{"compound": "Na2LiCrBr6", "space_group": "R3", "method": "r2SCAN+U+rVV10", "Cr magnetic moment [Bohr magnetons]": 2.93}
{"compound": "LaPuBr5", "space_group": "P2_1/m", "method": "r2SCAN+rVV10", "La magnetic moment [Bohr magnetons]": 0.12, "Pu magnetic moment [Bohr magnetons]": 5.27}
{"compound": "Rb2WMoN4", "space_group": "I-4", "method": "r²SCAN", "W magnetic moment [Bohr magnetons]": 0.06, "Mo magnetic moment [Bohr magnetons]": 0.16}
{"compound": "Mn8Ru", "space_group": "I4/mmm", "method": "r²SCAN", "Ru magnetic moment [Bohr magnetons]": -0.06}
{"compound": "WCoPt6", "space_group": "C2/m", "method": "r²SCAN", "W magnetic moment [Bohr magnetons]": -0.08, "Co magnetic moment [Bohr magnetons]": 2.26}
{"compound": "SrScPuO6", "space_group": "P-31c", "method": "r²SCAN", "Pu magnetic moment [Bohr magnetons]": 1.15, "O magnetic moment [Bohr magnetons]": -0.06}
{"compound": "RbGdP4O12", "space_group": "P2_1/c", "method": "r²SCAN", "Gd magnetic moment [Bohr magnetons]": 6.88}
{"compound": "NaCeCuCl6", "space_group": "C2/c", "method": "r2SCAN+rVV10", "Ce magnetic moment [Bohr magnetons]": 0.68, "Cu magnetic moment [Bohr magnetons]": -0.45}
{"compound": "CaNbNi10", "space_group": "Pmmm", "method": "r²SCAN", "Ca magnetic moment [Bohr magnetons]": -0.04, "Nb magnetic moment [Bohr magnetons]": -0.15}
{"compound": "Hf3Co2Ir", "space_group": "P4/mmm", "method": "r²SCAN", "Co magnetic moment [Bohr magnetons]": 1.54, "Ir magnetic moment [Bohr magnetons]": 0.20}
{"compound": "YScIn", "space_group": "P6_3/mmc", "method": "r²SCAN", "Y magnetic moment [Bohr magnetons]": 0.28, "Sc magnetic moment [Bohr magnetons]": 0.28, "In magnetic moment [Bohr magnetons]": -0.05}
{"compound": "Cs2CuPdCl6", "space_group": "I4/mmm", "method": "r2SCAN+rVV10", "Pd magnetic moment [Bohr magnetons]": 0.38}
{"compound": "KNiH9C2O10", "space_group": "P-1", "method": "r2SCAN+U", "Ni magnetic moment [Bohr magnetons]": 1.73}
{"compound": "Cs3PuO4(OH)2·3H2O", "space_group": "C2/c", "method": "r2SCAN+U", "Pu magnetic moment [Bohr magnetons]": 0.96}
{"compound": "KNiAsCl6", "space_group": "P312", "method": "r2SCAN+U+rVV10", "Ni magnetic moment [Bohr magnetons]": 1.69, "Cl magnetic moment [Bohr magnetons]": 0.04}
{"compound": "CoPd9Cu2", "space_group": "P4/mmm", "method": "r²SCAN", "Co magnetic moment [Bohr magnetons]": 2.36}